{"compound": "orthorhombic MgPb₂GeSe₃S", "space_group": "Pmm2, no. 25", "method": "DFT-PBEsol", "E_mix (ref. Pb₂MgGeS₄ and Pb₂MgGeSe₄, both Pmm2) [meV/atom]": 9.314}